Compound	System	Functional	Remark	log10(k/s⁻¹) from the adsorbed state at 100 °C	log10(k/s⁻¹) from the adsorbed state at 200 °C	log10(k/s⁻¹) from the adsorbed state at 300 °C	log10(k/s⁻¹) from the adsorbed state at 400 °C
α-cristobalite SiO<sub>2</sub>(101) at a hydroxyl coverage of 4.9 nm⁻² (one OH per silanol Si)	reaction La-O-H* + Zr(NMe2)4 → La-O-Zr(NMe2)3* + HNMe2 (next cycle's ligand exchange; following O-H* + LaCp3 → O-La(C5H5)2* + CpH and then O-La(C5H5)2* + H2O → O-La(C5H5)(OH)* + CpH and then O-La(C5H5)(OH)* + H2O → O-La(OH)2* + CpH; the grafted La is bonded to two O and two OH of the surface), 1.63 nm² cell	transition-state theory on HSE06-D3(BJ)//r2SCAN+rVV10	r2SCAN+rVV10 missed its lab check on barriers; a barrierless path may exist; a lower path may exist; other bonds change too; the starting surface has a lower form	0.9	3.2	4.8	5.8